Computed values

A Ga atom (bonded to 4 O; 3.94 Å from the defect) at interstitial H (charge -1; as H on metal; nearest metals In at 1.9 Å, In at 2.0 Å, In at 3.6 Å, In at 3.7 Å and In at 3.7 Å) in a-InGaZnO4 (low density, 5.53 g/cc) was studied in r2SCAN (remark: not checked against measurements; a learned potential made the glass; usually not the lowest form at this charge; without the cell's charged background, about 0.2 eV higher per unit of positive charge; with the core hole its sign may differ), where its initial-state Ga 1s core-level shift (CLS) from the mean Ga binding energy in the defect-free film equals 0.32 eV and its Ga 1s BE shift (initial state only, same atom, defective minus pristine) equals 0.01 eV.